Simulation summary

BiPd2O4 (P-1), r²SCAN geometry, a < b < c setting by r²SCAN (remark: it has a gap, or nearly one, in some functional, so may be no metal) → mean Fermi velocity 1.68 ×10⁵ m/s
isolated neutral He–Al atom pair, energies in the center-of-mass system, collision at zero impact parameter, lowest state found by scalar-relativistic CCSD(T) (remark: not checked against measurements) → distance of closest approach (at 1000 eV) 0.1589 Å, distance of closest approach (at 3000 eV) 0.0784 Å
HfZrO4 (Pc), (Al(Hf) + N(O)) complex, alloy with ordered site occupancies, energetically preferred defect structure taken separately for each charge by r²SCAN (remark: the supercell may bias an open shell's anisotropy; not checked against measurements) → lowest principal value of the elastic dipole (positive if it expands the crystal) (charge +3, Fermi level at the valence band top) -0.8 eV, middle principal value of the elastic dipole (positive if it expands the crystal) (charge +3, Fermi level at the valence band top) 3.0 eV, highest principal value of the elastic dipole (positive if it expands the crystal) (charge +3, Fermi level at the valence band top) 7.9 eV
the aqueous equilibrium [Ru(H2O)6]³⁺ + C3H5O3⁻ ⇌ [Ru(C3H5O3)(H2O)4]²⁺ + 2 H2O, ligand, in any protonation state: L-lactate by LC-ωPBE-D3(BJ)/SMD//B3LYP-D4 with no outer waters (remark: the same calculation in ωB97M-V/SMD missed its lab check; the method's mean absolute error on like measurements is 8.8 log units) → log10 of the binding constant at 25 °C 14.8
wurtzite AlN (P63mc), N on Al's site, charge -2, spin 1, about Cs symmetry by r2SCAN on HSE06 geometries → net spin on all the Al atoms 0.13 electrons, net spin on all the N atoms 1.87 electrons
MoN (Pnma), Co on N's site by RPBE on r2SCAN geometries (remark: not checked against measurements; the perfect host can distort, which makes this less sure) → solution energy (against bulk Co and N2) 3.63 eV
gas-phase reaction Al(N(CH3)2)2(iPr-amd) → AlH(N(CH3)2)(iPr-amd) + CH3NCH2, iPr-amd: N,N'-diisopropylacetamidinate by RPBE//PBE0-D3(BJ) (remark: the same calculation in ωB97M-V missed its lab check on main-group barriers) → activation enthalpy at 298 K (one step) 203.0 kJ/mol
amorphous gallium-zinc oxide (1:5 Ga:Zn), O atom (bonded to 1 Ga and 2 Zn; to 1 Ga and 3 Zn without the defect; 3.04 Å from the defect) at interstitial H (charge -1; as H on metal; nearest metals Zn at 1.7 Å, Zn at 2.0 Å, Zn at 2.2 Å, Zn at 3.0 Å and Ga at 3.2 Å) by r²SCAN (remark: not checked against measurements; a learned potential made the glass; usually not the lowest form at this charge; without the cell's charged background, about 0.2 eV higher per unit of positive charge; with the core hole its sign may differ) → initial-state O 1s binding-energy shift (relative to its element's mean in the defect-free film) -0.29 eV, initial-state O 1s binding-energy shift (relative to the same atom without the defect) -0.42 eV
wurtzite ZnO with Ca on 8.33% of the cation sites, (0001) film at +2% biaxial strain, one quasi-random Zn44Ca4O48 cell by r²SCAN (remark: not checked against measurements) → static permittivity perpendicular to c (at fixed strain) 9.08, static permittivity along c (at fixed strain) 10.54
gaseous CuCl(N2), name: chloro(dinitrogen)copper by ωB97X-D3(BJ) → Cu-Cl distance 2.079 Å, Cu-N distance (center to ligand) 1.868 Å, Cl-Cu-N angle 180 degrees
amorphous In-Ga-Zn oxide (In:Ga:Zn = 10:1:1), O atom (of a hydroxyl; neighbours In at 2.11 Å (which has 6 O), In at 2.13 Å (6 O); H at 0.973 Å; 0.97 Å from the defect) at interstitial H (charge +1; as a hydroxyl; nearest metals In at 2.6 Å, In at 2.6 Å, Ga at 2.7 Å, In at 3.1 Å and Zn at 3.2 Å) by LAK with a full core hole on r2SCAN geometries (remark: such values missed their lab check; a learned potential made the glass) → shift of the onset of the O K-edge absorption (relative to the same atom without the defect) 2.48 eV, shift of the centroid of the O K-edge absorption (relative to the same atom without the defect) 0.80 eV
reactant complex of the gas-phase oxidative addition Ru(cymene) + NH3 → RuH(cymene)(NH2), triplet; cymene: p-cymene by ωB97X-D3(BJ) → total Hirshfeld charge on the first reactant's atoms -0.18 e, net spin population on the first reactant's atoms 1.93